Simulation summary

1. hexagonal silicon monoarsenide (SiAs) (space group #194): r2SCAN+rVV10 DOS effective mass of electrons m_de 1.15 mₑ, effective electron mass m_n* in the direction of lowest mass 0.311 mₑ, maximum directional electron effective mass 0.536 mₑ, energy separation to the next conduction band at the CBM 0.59 eV, hole density-of-states effective mass 0.544 mₑ, hole effective mass in the lightest direction 0.144 mₑ
2. Hf2NbHS6 (space group P63/mmc): r2SCAN+D4 DOS effective mass of electrons m_de 2.50 mₑ, smallest splitting between the lowest and next conduction bands near the conduction band minimum 0.00 eV, effective electron mass m_n* in the direction of lowest mass 0.39 mₑ, energy separation to the next conduction band at the CBM 0.00 eV, hole density-of-states effective mass 1.39 mₑ, minimum splitting between the top two valence bands near the VBM 0.00 eV
3. orthorhombic lead molybdenum oxide (PbMoO4) (space group #63): r2SCAN meta-GGA DOS effective mass of electrons m_de 4.15 mₑ, effective electron mass m_n* in the direction of lowest mass 1.55 mₑ, maximum directional electron effective mass 4.06 mₑ, energy separation to the next conduction band at the CBM 0.47 eV, hole density-of-states effective mass 3.39 mₑ, hole effective mass in the lightest direction 0.96 mₑ
4. orthorhombic KBa2Ta3O10 (space group #38): r2SCAN meta-GGA DOS effective mass of electrons m_de 0.87 mₑ, effective electron mass m_n* in the direction of lowest mass 0.30 mₑ, energy separation to the next conduction band at the CBM 0.56 eV, hole density-of-states effective mass 2.21 mₑ, hole effective mass in the lightest direction 1.21 mₑ, splitting between the top two valence bands at the VBM 0.25 eV